r2SCAN+rVV10 predicts that a La₂Y₄Sn₃O₂(101) slab in I4/mmm (film 4.6 angstroms in thickness) has a surface energy per unit area of 1.1 J m⁻². PET-OMat-S (machine-learned potential) predicts that a V₃W₃Mo₂(010) slab in Immm (film 6.5 angstroms in thickness) has a surface energy per unit area of 2.9 J m⁻². r2SCAN predicts that the (110) surface of MgPt2Al in P4/mmm (10.2 Å film) has a surface energy per unit area of 1.6 J m⁻². r2SCAN predicts that a Ti₅WGe₂Si₂(100) slab in Cmmm (film 7.1 angstroms in thickness) has a surface energy per unit area of 1.8 J m⁻².